Calculations on the gas-phase reaction CH2CCHCHCHCCH → CHCCHCHCHCCH + H with a collision-limit estimate on CCSD(T)//PBE0-D3(BJ) with Lindemann falloff (remark: not checked against measurements) yield a log k upper limit (base 10, k in s⁻¹) at 300 °C and 100 Pa N2 of -14.4.
With transition-state theory on ωB97M(2)//PBE0-D3(BJ) with Lindemann falloff, we obtain for the gas-phase reaction Co(Me-amd)2 → Co(Me-amd)(CH3) + CH3NCNCH3 (Me-amd: N,N'-dimethylacetamidinate) (remark: the same calculation in ωB97M-V missed its lab check on main-group rates; the saddle lies below the separated products; a ground state's spin is unsure; a bond opens before this saddle, over an unknown barrier) a log k upper limit (base 10, k in s⁻¹) at 300 °C and 100 Pa N2 of -7.3.